Calculated properties

Crystal; Symmetry; System; Functional; Remark; Result
an isolated pair of neutral Sn and Os atoms; -; lowest electronic state found, classical scattering by the repulsive part of the potential, Os striking Sn at rest, by laboratory energy; scalar-relativistic r2SCAN; not checked against measurements; "nuclear contribution to the stopping cross section at 260 eV 686 eV Å²; nuclear contribution to the stopping cross section at 781 eV 1350 eV Å²; nuclear contribution to the stopping cross section at 2602 eV 2590 eV Å²; nuclear contribution to the stopping cross section at 7807 eV 4400 eV Å²"
5-layer WSe₂ with AbA BcB AbA BaB AbA stacking; -; registry given bottom first, anions in caps; LDA; not checked against measurements; "ΔV (electrostatic potential averaged over atomic sites, layer 2 − layer 1, counted from the bottom) -49.4 mV; ΔV (electrostatic potential averaged over atomic sites, layer 3 − layer 2, counted from the bottom) 61.3 mV; ΔV (electrostatic potential averaged over atomic sites, layer 4 − layer 3, counted from the bottom) 1.1 mV; ΔV (electrostatic potential averaged over atomic sites, layer 5 − layer 4, counted from the bottom) -13.1 mV"
molybdenite (molybdenum disulfide); P6₃/mmc; defect pair of phosphorus at the sulfur position and the sulfur vacancy (P_S–V_S), 2H polytype, at the measured lattice, charge -1, atom: P with 3 Mo at 2.40 to 2.46 Å and 2 S at 3.07 to 3.09 Å, part of the defect; r²SCAN; -; QTAIM atomic charge of P in the ground state -0.44 e
gas-phase dissociation Ni(NMe2)2 → Ni(NMe2) + NMe2; -; -; r2SCAN-D4//ωB97X-D3(BJ); "not checked against measurements; a ground state's spin is unsure"; bond dissociation energy at 0 K 2.92 eV
non-crystalline Al₃O₃N; -; reaction Al-O + H2O → Al-OH + H-O of one molecule with one Al-O bond, one reaction site chosen for its low-lying saddle point, scissile bond 1.74 Å, target Al with a first shell of 3 O and 1 N, leaving O shared by 3 Al at 117° and 126° to the scissile bond; PBE0-D3(BJ) on r2SCAN+rVV10 geometries; a learned potential made the glass; "calculated HOMO–LUMO gap at Γ of the initial molecule-free cell 5.61 eV; calculated supercell band gap at Γ with the unreacted molecule nearby 5.74 eV"
the gas-phase dissociation CuCl(CNMe)⁺ → CuCl + CNMe⁺; -; CNMe: methyl isocyanide; ωB97M-V//ωB97X-D3(BJ); "not checked against measurements; unsure, as CCSD(T) disagrees; the double hybrid and the other functionals disagree"; dissociation energy at 0 K 4.58 eV
a free-standing (01-12) film of 8 cation layers cut from α (corundum, R-3c) Al2O3; -; indexed on a 4.8 × 4.8 × 13.0 Å cell, with 1 H2O taken up on each face per 24 Å² cell; LDA on r2SCAN+rVV10 geometries; "not checked against measurements; sensitive to the arrangement of H"; magnitude of the vacuum-level offset between the two faces 0.01 eV
2×1-reconstructed (100) face of silicon with each row consisting of identically oriented OH–Si–Si–H dimers; -; band of the Si-O stretch of OH bonded to Hf and Si (one mode per cell) at the reacting site after the step O-H* + HfCl4 → O-HfCl3* + HCl, cell area 1.2 nm²; PBEsol; "not checked against measurements; the product may have lower forms"; IIR per cell (E ⊥ surface) 38 km/mol
HfO₂(1̄11) (monoclinic, hydroxylated, 2.3 terminal OH nm⁻² + 2.3 bridging OH nm⁻²); -; "surface Hf atom (bonded to 6 O, and to O of the adsorbate; 1.6 Å below the adsorbate-free surface's top heavy atom; one of 2 alike) beside the adsorbed product of the step O-H* + Si(nPr)(OMe)3 → O-Si(nPr)(OMe)2* + MeOH, θ = 0.76 nm⁻²"; r2SCAN ΔSCF on r2SCAN+rVV10 geometries; "its lab check passed, but had no case like this; the product may have lower forms; less sure for a transition metal in a compound"; "ΔEB(Hf 4f7/2) relative to the substrate line 0.15 eV; initial-state term of ΔEB(Hf 4f7/2) relative to the substrate line 0.02 eV; final-state contribution to the Hf 4f7/2 core-level shift relative to the substrate peak 0.13 eV"
SiGe (F-43m) with Bi on 3.7% of the Si sites (8.7×10²⁰ cm⁻³); -; ordered alloy, periodic array of neutral dopants, at the undoped r2SCAN lattice, no spin-orbit coupling; r²SCAN; the same calculation in HSE06 missed its lab check; "optical effective mass m*_opt from rigidly filling the undoped host's conduction band with as many electrons 0.377 m_0; unscreened ħω_p (undoped host, rigid bands, same electron concentration) 1.78 eV"
CaGaN; P4/nmm; r2SCAN structure; LAK; -; "G/A (ballistic) across (001) 0.121 ×10¹⁵ S/m²; G/A (ballistic) across (100) 0.362 ×10¹⁵ S/m²; G/A (ballistic) across (110) 0.373 ×10¹⁵ S/m²; G/A (ballistic) across (101) 0.329 ×10¹⁵ S/m²; G/A (ballistic) across (111) 0.356 ×10¹⁵ S/m²"
the gas-phase dissociative ionization e⁻ + GaCpCl2 → GaCpCl⁺ + Cl + 2 e⁻; -; -; r2SCAN-D4//ωB97X-D3(BJ); not checked against measurements; 0 K thermochemical limit for the reaction 10.77 eV
O4 Pb1 Pt2; P1̄; r²SCAN geometry, a < b < c setting; LAK; -; ρ0λ from the directionally averaged conductivity in the constant-mean-free-path approximation 28.6 ×10⁻¹⁶ Ω m²
polar orthorhombic (Pca21) HfO₂ with Y on 6.25% of the cation sites and Ta on 6.25% of the cation sites; -; all stresses relaxed to zero, one SQS model Hf₂₈Y₂Ta₂O₆₄, homogeneous (not domain-wall) switching with polar and spacer layers swapped; r²SCAN; not checked against measurements; "energy difference between the reversed and initial states at fixed dopant positions -1.9 meV per formula unit; half of the polarisation reversal 2P_s along the c-axis 51.5 μC cm⁻²"
unimolecular decomposition of the isolated B(SiCl₃)Cl₂ cation to BCl₂ + SiCl₃⁺; -; -; ωB97M-V//ωB97X-D3(BJ); not checked against measurements; dissociation energy at 0 K 1.65 eV
methylated silica glass (SiCOH) with three Si atoms per methyl group (simulation cell Si₃₀C₁₀O₅₅H₃₀); -; one CO2 molecule, transition-state structure in one cell's limiting constriction, whose centre lies 2.33 Å from the nearest atom of the undistorted network, shortest contact 2.23 Å from guest O to host H; r2SCAN+rVV10; the glass is a bond-switching model; "highest harmonic vibrational wavenumber of the guest in the rigid glass 2410 cm-1; harmonic vibrational frequency of the guest's 2nd highest mode with the glass atoms frozen 1350 cm-1; 3rd largest harmonic wavenumber of the guest species with the host immobilized 640 cm-1; 4th highest harmonic frequency from the guest-only partial Hessian 630 cm-1; 5th highest harmonic frequency from the guest-only partial Hessian 150 cm-1; 6th highest harmonic frequency from the guest-only partial Hessian 90 cm-1"
SiO₂ (amorphous, surface OH: 4.1 nm⁻²); -; band of the O-H stretch of hydrogen-bonded OH bonded to Si (one mode per cell) at the reacting site before the step O-H* + O-HfCl3* → (O)2HfCl2* + HCl (earlier: HfCl4 binds at O-H and loses Cl as HCl), cell area 1.5 nm²; r2SCAN+rVV10; "not checked against measurements; one small patch, and a learned potential made the glass"; IIR per cell (E ⊥ surface) 18 km/mol
O-deficient, Mg-doped monoclinic ZrO₂ (P21/c), 6.25% of cation sites holding Mg and 3.12% of O sites empty for charge neutrality; -; film constrained in plane to the (001) net of the polar phase, biaxially strained by +2%, own lowest-energy orientation, alloy modeled by one Zr₃₀Mg₂O₆₂ SQS; r²SCAN; not checked against measurements; "mean static relative permittivity at constant strain 19.3; clamped out-of-plane static permittivity, with the long and twofold axes both in the film plane 20.9; ε∞ (mean) 4.69; smallest principal component of the clamped static dielectric tensor 16.8; ε2^S (static, ε1^S ≤ ε2^S ≤ ε3^S, principal values) 20.0; highest principal static relative permittivity at constant strain 21.0"
gaseous HfCl(NH2)2⁻; -; singlet, anion of: diamidochlorohafnium; ωB97X-D3(BJ); -; "zero-point vibrational energy 1.289 eV; lowest harmonic wavenumber ν̃_min 52 cm-1; highest vibrational frequency in the harmonic approximation 3657 cm-1"
thermal ALD of RuSi on Ru/Si-terminated CsCl-type RuSi(110) from Ru(tmm)(CO)3, then SiH3CH3; -; doses: 10 Pa for 2 s then 100 Pa for 10 s, with 5 s purges, tmm: trimethylenemethane; a mean-field microkinetic model on optB88-vdW//rev-vdW-DF2 (worse than guessing on published processes); "this model missed its lab check; the model has no sink for the precursor's carbon, so any that stays limits growth; no growth of RuSi, with solid C favoured; that may be false, as this functional puts deposition too far uphill; not yet steady"; "net number of Ru atoms deposited per unit area per cycle at 100 °C 0.00 atoms/nm²; net number of Si atoms deposited per unit area per cycle at 100 °C 0.00 atoms/nm²"
a-InGaZnO₄ (cooling rate 270 K/ps); -; "In atom (with a share of the trapped electrons; neighbours O at 2.04, 2.05, 2.23, 2.35 and 2.49 Å; nearest metal Ga at 3.00 Å; 2.1 Å from the defect) at an O vacancy (charge 0; the missing O was bonded to 2 In and 2 Zn; nearest metals Zn at 1.7 Å, In at 1.9 Å, In at 2.1 Å, Zn at 2.6 Å and Zn at 3.2 Å)"; LAK ΔSCF on r2SCAN geometries; "not checked against measurements; a learned potential made the glass"; In 3d core-level binding energy shift relative to the In average in the defect-free film 0.13 eV
scission of surface-bound Al(C₂H₅)Cl₂ into surface-bound AlCl₂ and C₂H₅ on the Al/Ni termination of NiAl(110); -; -; optB88-vdW//rev-vdW-DF2; this method puts whole depositions too far uphill; surface reaction energy ΔE, each adsorbate in its own cell 0.51 eV
gaseous TiCl2(NH2); -; name: amidodichlorotitanium; binary-encounter-Bethe (BEB) theory on Hartree-Fock orbitals with an ωB97M-V threshold; "not checked against measurements; Hartree-Fock's electronic state may differ from DFT's"; "electron collisional ionisation rate coefficient in a Maxwellian plasma with kT_e = 2 eV 2.8e-16 m³/s; electron collisional ionisation rate coefficient in a Maxwellian plasma with kT_e = 3 eV 2.3e-15 m³/s; electron collisional ionisation rate coefficient in a Maxwellian plasma with kT_e = 5 eV 1.6e-14 m³/s; electron collisional ionisation rate coefficient in a Maxwellian plasma with kT_e = 10 eV 8.3e-14 m³/s"
adsorbed CH₃CH(CH₃)NC(CH₃)NC(CH₃)CH₃ on Cu(111); -; -; rev-vdW-DF2; -; "adsorption-induced change in zero-point energy 0.01 eV; net charge of the adsorbed species by Bader analysis -0.60 e; ΔΦ_ads at an area of 1.41 nm² per adsorbate -0.96 eV; upper end of the adsorbate's harmonic vibrational spectrum 3101 cm-1"